Task: estimate the r2SCAN+rVV10 result for tetragonal WCo<sub>2</sub>Al(110) (P4/mmm, #123) (5.7 Å thick layer).
Answer: work function Φ 4.84 eV

Task: estimate the PBEsol result for niobium replacing hafnium in monoclinic NaBiHf<sub>2</sub>O<sub>6</sub> (C2/m, #12) (on 1 of 6 sublattice sites).
Answer: net μ<sub>spin</sub> per cell 1 μ_B

Q: What does rMS-RPBEl give for the (010) surface of Pd3Sb2 (Ibam) (21.7 Å film)?
A: The mean density of states in a window of roughly ±0.2 eV centred on E<sub>F</sub> is 0.386 states/eV per atom.

Q: What does HSE06 give for neutral aluminum on the yttrium site (4-fold site) in tetragonal Y<sub>3</sub>Al<sub>2</sub> (P4/mbm, #127) (30-site supercell, μ_Al at the Al-rich limit) (remark: doubtful: it includes the strain energy of another functional's geometry)?
A: The defect formation energy is -0.87 eV.

Task: estimate the revTPSS result for rhombohedral ordered Zr<sub>0.8</sub>Ti<sub>0.2</sub>N (R-3m, #166).
Answer: mean density of states in a window of roughly ±0.4 eV centred on E<sub>F</sub> 0.353 states/eV per atom

Task: estimate the WC result for orthorhombic Ag<sub>2</sub>S<sub>3</sub> (Fdd2, #43).
Answer: calculated band gap 0.85 eV

Q: What does LDA give for a (100) film of Ag8Ge (about 9 Å thick)?
A: The mean density of states in a window of roughly ±0.2 eV centred on E<sub>F</sub> is 0.271 states/eV per atom.

Q: What does PBEsol give for tetragonal ZnIn<sub>8</sub>(110) (I4/mmm, #139) (14.0 Å thick layer) (remark: doubtful)?
A: The mean density of states in a window of roughly ±0.2 eV centred on E<sub>F</sub> is 0.391 states/eV per atom.

Task: estimate the r2SCAN result for the neutral iron vacancy in rhombohedral Mn<sub>3</sub>FeSi<sub>4</sub> (R3, #146) (32-atom supercell, referenced to the pure elements).
Answer: defect formation energy 1.48 eV

Q: What does HSEsol give for nickel replacing gallium in tetragonal MnGaGe (P4/nmm, #129) (on 1 of 8 sublattice sites)?
A: The mean density of states in a window of roughly ±0.4 eV centred on E<sub>F</sub> is 0.324 states/eV per atom, the spin polarization near the Fermi level is -25.93 % and the highest spin magnetic moment among all atomic sites is 3.485 μ_B.

Task: estimate the rVV10 result for arsenic replacing sulfur in 2H-NbS<sub>2</sub> (on 1 of 16 sublattice sites) (remark: doubtful: the cells may differ in a second way, such as a distortion that only some of them made, so their differences needn't come from the stated change).
Answer: mean density of states in a window of roughly ±0.4 eV centred on E<sub>F</sub> 0.663 states/eV per atom

Q: What does optPBE-vdW give for Mg4Ir2GeSi (P-6m2)?
A: The mean density of states in a window of roughly ±0.4 eV centred on E<sub>F</sub> is 0.300 states/eV per atom.

Q: What does PBEsol give for a (010)-oriented film of Nb<sub>5</sub>Ni (approx. thickness: 13 Å, orientation: {110} (parent cubic basis))?
A: The unit cell dimension a is 3.275 Å, the b is 4.529 Å, the nearest-neighbor distance averaged over all atoms is 2.671 Å and the distance between the outermost atomic planes is 11.01 Å.

Task: estimate the PET-MAD-S 1.6+D3(BJ) (machine-learned potential) result for CsMgTlTe2 (C2/m).
Answer: Voigt–Reuss–Hill shear modulus 9.50 GPa, Hill-averaged Young's modulus 23.96 GPa, Poisson's ratio (Voigt–Reuss–Hill average) 0.261, longitudinal sound speed in the polycrystalline material 2.373 km/s, S-wave velocity of the polycrystalline material 1.350 km/s and Debye temperature Θ<sub>D</sub> from the average sound velocity 131.4 K

Q: What does PBEsol give for tetragonal FrNaTe (P4/nmm, #129)?
A: The volume is 40.2 Å3/atom.

Task: estimate the DD-r2SCANH result for neutral iridium on the germanium site in half-Heusler NbIrGe (F-43m, #216) (48-atom host supercell).
Answer: net μ<sub>spin</sub> per cell 1 μ_B and highest spin magnetic moment among all atomic sites 0.405 μ_B